First-principles data

B2 CoAl (Pm-3m), (110) surface, 10.1 Å film / DFT-PBEsol (remark: doubtful: it includes the strain energy of another functional's geometry) / surface formation energy 2.44 J m-2
YNbO4 (P2/c), (001) surface, 7.9 Å film / DFT-PBE (remark: doubtful: it includes the strain energy of another functional's geometry) / surface formation energy 0.77 J m-2
Li2TaNbO6 (R-3), (11-20) surface, 5.2 Å thick film / SevenNet-0 (machine-learned potential) (remark: doubtful: the cells may differ in a second way, such as a distortion that only some of them made, so their differences needn't come from the stated change) / surface formation energy 0.66 J m-2
Ti2MoAl (Fm-3m), (110) surface, 8.9 Å film / PW91 (remark: doubtful: it includes the strain energy of another functional's geometry) / surface formation energy 2.01 J m-2